DFT results

Q: What does r2SCAN meta-GGA give for a neutral H interstitial in Nb2TaK3O9 (Amm2) (periodic cell with 30 atoms) (remark: doubtful)?
A: The total spin moment per cell is 0.186 μB and the max. atomic spin moment ms is 0.037 μB.

Task: estimate the vdW-DF-cx result for a neutral vacant Mo site in Mo2AlKO8 (P-3m1) (periodic cell with 36 atoms).
Answer: total spin moment per cell 0.000 μB and max. atomic spin moment ms 0.881 μB

Q: What does revTPSS give for Ga substituting for Sn in SnO2 (P3121) (11.1% Ga substitution)?
A: The total spin moment per cell is 1 μB and the max. atomic spin moment ms is 0.203 μB.

Task: estimate the PBEsol+D3 result for H substituting for O (next to 1 Ge, 1 Si and 1 Sn) in SnGeSi2O8 (Cmm2) (6.25% H) (remark: doubtful).
Answer: total spin moment per cell 0.103 μB and max. atomic spin moment ms 0.025 μB

Q: What does BLYP give for a neutral vacant Ge site (site 1 of 2) in Ge3N4 (P31c) (periodic cell with 28 atoms)?
A: The total spin moment per cell is 4 μB and the max. atomic spin moment ms is 1.030 μB.

Q: What does DFT (PBEsol) give for a neutral vacant Cd site (site 3 of 6) in Cd3SSe2 (P3m1) (periodic cell with 36 atoms) (remark: doubtful: the moment doesn't fit the electron count, so bands are partly filled on this k-mesh)?
A: The total spin moment per cell is 1.299 μB and the max. atomic spin moment ms is 0.131 μB.

Task: estimate the DFT (PBEsol) result for Ag substituting for Cd in HfAl2CdO6 (P-3m1) (1 out of 4).
Answer: total spin moment per cell 1 μB and max. atomic spin moment ms 0.444 μB

Task: estimate the DFT (PBEsol) result for Si substituting for Ga in AlGaSc2O6 (R3) (1 out of 4).
Answer: total spin moment per cell 0.930 μB and max. atomic spin moment ms 0.069 μB

Task: estimate the r2SCAN meta-GGA result for Al substituting for Si (site 1 of 2) in ordered Si0.75Ge0.25O2 (C2) (1 out of 12).
Answer: total spin moment per cell 1 μB and max. atomic spin moment ms 0.174 μB

Q: What does optB86b-vdW give for a neutral vacant F site in cubic SrF2 (periodic cell with 24 atoms)?
A: The total spin moment per cell is 1 μB and the max. atomic spin moment ms is 0.037 μB.

Q: What does DFT (PBEsol) give for a neutral Mg interstitial in SrMgSe2 (R-3m) (under -1.5% of biaxial strain in the (0001) plane ({111} on the underlying cubic axes), 28-atom cell) (remark: doubtful)?
A: The total spin moment per cell is 0.500 μB and the max. atomic spin moment ms is 0.061 μB.

Q: What does DFT (PBEsol) give for Zn substituting for Al (site 1 of 2) in Al2GaScN4 (P3m1) (1 out of 8)?
A: The total spin moment per cell is 1 μB and the max. atomic spin moment ms is 0.252 μB.

Task: estimate the DFT-LDA result for Sn substituting for Ga in GaInAg2Te4 (I-4) (1 out of 4) (remark: doubtful).
Answer: total spin moment per cell 0.461 μB and max. atomic spin moment ms 0.068 μB

Q: What does r2SCAN meta-GGA give for Sb substituting for Ti in cubic SrTiO3 (Pm-3m) (1 in 7) (remark: doubtful: the moment doesn't fit the electron count, so bands are partly filled on this k-mesh)?
A: The total spin moment per cell is 0.777 μB and the max. atomic spin moment ms is 0.130 μB.

Q: What does r2SCAN+D3(BJ) give for Bi substituting for Se in Mo3WS6Se2 (Pmm2) (1 out of 4)?
A: The total spin moment per cell is 1 μB and the max. atomic spin moment ms is 0.158 μB.

Q: What does AM05 give for a neutral Zn vacancy in MnZnS2 (Cm) (32-atom cell) (remark: doubtful)?
A: The total spin moment per cell is 0.268 μB and the max. atomic spin moment ms is 4.294 μB.

Q: What does MS2 give for a neutral vacant Si site (next to 4 Si) in ordered Ge0.375Si0.625 (Amm2) (biaxial ε∥ = +4.5% on (001), 32 atoms/cell) (remark: doubtful: the moment doesn't fit the electron count, so bands are partly filled on this k-mesh)?
A: The total spin moment per cell is 0.667 μB and the max. atomic spin moment ms is 0.117 μB.

Task: estimate the DFT-LDA result for Sn substituting for Bi (site 3 of 3) in tsumoite (BiTe) (1 out of 18) (remark: doubtful).
Answer: total spin moment per cell 0.000 μB and max. atomic spin moment ms 0.000 μB

Task: estimate the PBE+D3(BJ) result for a neutral vacant As site (site 3 of 3) in Al5PAs3Sb (Cm) (periodic cell with 30 atoms) (remark: doubtful).
Answer: total spin moment per cell 0.000 μB and max. atomic spin moment ms 0.000 μB

Task: estimate the r2SCAN meta-GGA result for Bi substituting for Pt in PtRb2Cl4 (P4/mmm) (1 out of 4).
Answer: total spin moment per cell 0.999 μB and max. atomic spin moment ms 0.404 μB

Q: What does PBE+rVV10L give for H substituting for O (site 5 of 7) in Mn3Na2O7 (P-1) (1 out of 14)?
A: The total spin moment per cell is 19 μB and the max. atomic spin moment ms is 3.291 μB.

Q: What does PBEsol+D3(BJ) give for N substituting for O (next to 2 Al and 2 In) in AlInO3 (R32) (1 out of 24)?
A: The total spin moment per cell is 1 μB and the max. atomic spin moment ms is 0.666 μB.

Task: estimate the DFT-LDA result for N substituting for O (site 3 of 4) in ordered Ge0.75Si0.25O2 (P2/m) (3.12% N substitution).
Answer: total spin moment per cell 1 μB and max. atomic spin moment ms 0.824 μB

Task: estimate the DFT (PBEsol) result for Fe substituting for Al (next to 3 As and 1 P) in Al3As2P (P3m1) (1 out of 12) (remark: doubtful: the moment doesn't fit the electron count, so bands are partly filled on this k-mesh).
Answer: total spin moment per cell 3.494 μB and max. atomic spin moment ms 2.701 μB

Task: estimate the LAK result for Cu substituting for Cd (site 1 of 3) in CdZnO2 (P3m1) (1 in 9) (remark: doubtful: the cell isn't fully relaxed).
Answer: total spin moment per cell 1.125 μB and max. atomic spin moment ms 0.761 μB

Task: estimate the DFT (PBE) result for S substituting for I in AgI (I-4m2) (under +3% of biaxial strain in the (001) plane, 1 in 16) (remark: doubtful).
Answer: total spin moment per cell 0.189 μB and max. atomic spin moment ms 0.032 μB

Q: What does DFT-LDA give for S substituting for Cl in CsCl (Cmmm) (doped with 12.5% sulfur and biaxially strained by -3% in the (110) plane)?
A: The total spin moment per cell is 1 μB and the max. atomic spin moment ms is 0.470 μB.

Task: estimate the DFT (PBE) result for W substituting for Ta in Ta2O5 (Cmmm) (12.5% W substitution) (remark: doubtful).
Answer: total spin moment per cell 0.376 μB and max. atomic spin moment ms 0.220 μB

Task: estimate the r2SCAN+D3(BJ)-ATM result for P substituting for O (next to 2 Hf) in Ti2HfBa3O9 (Cmm2) (1 out of 18).
Answer: total spin moment per cell 1 μB and max. atomic spin moment ms 0.411 μB

Q: What does vdW-DF-C09 give for P substituting for S (next to 2 Sn and 1 Zr) in SnZrS4 (P2/m) (6.25% P substitution) (remark: doubtful: the moment doesn't fit the electron count, so bands are partly filled on this k-mesh)?
A: The total spin moment per cell is 0.767 μB and the max. atomic spin moment ms is 0.412 μB.

Q: What does DFT (PBEsol) give for Al substituting for Si in beta-Si3N4 (8.33% Al substitution) (remark: doubtful: the moment doesn't fit the electron count, so bands are partly filled on this k-mesh)?
A: The total spin moment per cell is 0.776 μB and the max. atomic spin moment ms is 0.129 μB.

Task: estimate the DFT (PBEsol) result for Cu substituting for Pd in Pd3Mg2O8 (P63mc) (1 out of 6) (remark: doubtful).
Answer: total spin moment per cell 0.999 μB and max. atomic spin moment ms 0.291 μB